Calculated properties

compound	system	theory	remark	result
β-Si3N4(10-10) with 4.5 NH2 and 4.5 NH per nm²	etch step (*N)3Si(NH2) + HCl(g) → (*N)3SiCl + NH3(g) (HCl replacing NH2), 1.32 nm² cell	r²SCAN+rVV10	this method missed its lab check on barriers; a higher saddle may lie on the way; a lower path may exist; the saddle covers only a later part of the step; the saddle covers only part of the step	reverse barrier (from the adsorbed products) 0.56 eV
clean (0001) surface of Co	reaction MoF6 → MoF5* + F* (dissociative adsorption), slab model with a 0.84 nm² lateral cell	rev-vdW-DF2//r²SCAN+rVV10	r2SCAN+rVV10 missed its lab check on barriers; a higher saddle may lie on the way; the saddle covers only a later part of the step; the saddle covers only part of the step	reverse barrier 0.28 eV
O vacancy near the interface of SiO2 on Si0.5Ge0.5(001) strained to Si	0.9 Å into the Si0.5Ge0.5 from interface 1, total charge 0, reaction: Si-Si + HF → Si-F + H-Si	HSE06	one path at one site in one model; not checked against measurements	reverse barrier 2.40 eV
α-cristobalite SiO2(101) at a hydroxyl coverage of 4.9 nm⁻² (one OH per silanol Si)	reaction O-H* + BCl3 + NH3 → O-BCl2* + NH3·HCl (first ligand exchange), simulation box cross-sectional area: 1.63 nm2	RPBE//r²SCAN+rVV10	r2SCAN+rVV10 missed its lab check on barriers; a higher saddle may lie on the way; the saddle covers only a later part of the step; the saddle covers only part of the step	reverse barrier (from the adsorbed products) -0.01 eV
Si(110) with a monolayer of F (one on each outermost Si atom)	etch step (*Si)(*SiF)SiF2 + F2(g) → (*Si)SiF3 + *SiF2 (F2 breaking the Si-Si chain bond; once the site has reacted with 1 F2), simulation box with 1.25 nm² in-plane area	HSE06-D3(BJ)//r²SCAN+rVV10	r2SCAN+rVV10 missed its lab check on barriers; a ligand bridges two atoms, which the equation doesn't show; a lower path may exist; for an etchant aimed at that atom, though a free one may go elsewhere; the molecule's second half may instead land elsewhere or escape	reverse barrier 7.06 eV
chlorine-terminated Ge(111) surface	reaction PH3(g) + Cl* → PH2* + HCl(g) (exchange with a surface group; the two bonds swap partners) at a surface Ge atom, slab model with a 1.25 nm² lateral cell	HSE06-D3(BJ)//r²SCAN+rVV10 with a CCSD(T) cluster correction	not checked against measurements; a higher saddle may lie on the way; the saddle covers only a later part of the step; the saddle covers only part of the step	reverse barrier (from the adsorbed products) 1.55 eV
trivalent silicon defect bonded to three oxygen atoms near the SiO2/Si(001) interface in model 2	2.6 Å into the amorphous SiO2 from interface 1, total charge 0, reaction: Si• + H2S → Si-SH + H	r2SCAN	one path at one site in one model; the bonds that change differ from those named; the released atom ends up bonded, not free; not checked against measurements	reverse barrier 1.18 eV
near-interface Si dangling bond with three C neighbours at nitrided SiO2 on the (0001) and (000-1) faces of 4H-SiC	0.7 Å into the 4H-SiC from interface 1, the Si face, (0001), of 4H-SiC against nitrided SiO2, total charge 0, reaction: Si• + H2S → Si-SH + H	LC-ωPBE	one path at one site in one model; the bonds that change differ from those named; the end is hardly a minimum; not checked against measurements	reverse barrier 0.09 eV; reaction energy (final less initial state) -0.01 eV